Calculated properties

transition-state theory on r2SCAN+rVV10 (no better than guessing on published processes) run on bare Ru(0001) versus methylated amorphous SiO2 (a model of SiOCH), with 2.8 Si-CH3 and 1.4 OH per nm², initial uptake of tricarbonyl(1,3-cyclohexadiene)ruthenium after the inhibitor 3-hexyne (100 Pa; a layer with a one-molecule gap in each cell wherever it stays), precursor at 10 Pa (remark: this method missed its lab check on sticking probabilities; first steps on ideal surfaces, not a film's selectivity; one patch of a glass that a learned potential made; the limits are for a further step that takes 1 s or no time; the slab may have a lower form; this approach missed its lab check on selectivity; uptake on Ru(0001) is rough) finished: lower bound on the base-10 logarithm of the uptake rate on Ru(0001) relative to SiOCH at 150 °C = 9.0, lower bound on the base-10 logarithm of the uptake rate on Ru(0001) relative to SiOCH at 250 °C = 7.1, lower bound on the base-10 logarithm of the uptake rate on Ru(0001) relative to SiOCH at 350 °C = 5.8, log10(uptake rate on Ru(0001) / uptake rate on SiOCH) at 150 °C, upper limit = 10.0, log10(uptake rate on Ru(0001) / uptake rate on SiOCH) at 250 °C, upper limit = 9.1, log10(uptake rate on Ru(0001) / uptake rate on SiOCH) at 350 °C, upper limit = 7.3